r2SCAN+rVV10 gives ZrO$_{2}$ in the monoclinic P21/c phase (clamped to the polar phase's (011) plane at +1% biaxial strain, in its own lowest orientation) a mean Bader charge of Zr of 2.68 e and a mean Bader charge of O of -1.34 e.